Calculated properties

Calculations on the (111) surface of Er2Si2O7 (C2/m) (ending in O over ErO, from the bulk band edges) with HSE06 hybrid DFT (remark: 4f levels left out) yield an ionization potential of 7.5 eV. Calculations on orthorhombic MgCd$_{2}$S$_{3}$(110) (Cmc2$_{1}$, no. 36) (Cd$_{2}$S$_{2}$ termination above MgCdS$_{2}$, from the bulk band edges) with r2SCAN meta-GGA yield an ionization potential of 6.6 eV.